Q: What does r2SCAN shifted to the HSE06 gap give for Rb2CaSi4O10 (P-1)?
A: The refractive index n at 25° from [010] (λ = 589 nm) is 1.54, the principal refractive index at 589 nm (41° from a) is 1.54 and the refractive index at 16° from [001] at a wavelength of 589 nm is 1.55.

Q: What does r2SCAN shifted to the HSE06 gap give for Cu5ScS4 (Immm)?
A: The real part of the refractive index for E ∥ a at 589 nm is 3.28, the index of refraction along b at a wavelength of 589 nm is 3.70 and the c-axis refractive index at 589 nm is 3.53.

Q: What does r2SCAN+rVV10 shifted to the HSE06 gap give for PbSc2Se4 (Pnma)?
A: The real part of the refractive index for E ∥ a at 589 nm is 3.41, the index of refraction along b at a wavelength of 589 nm is 3.44 and the c-axis refractive index at 589 nm is 3.49.

Task: estimate the r2SCAN+rVV10 shifted to the HSE06 gap result for TcI2F2 (Immm).
Answer: real part of the refractive index for E ∥ a at 589 nm 3.32, index of refraction along b at a wavelength of 589 nm 2.17 and c-axis refractive index at 589 nm 2.78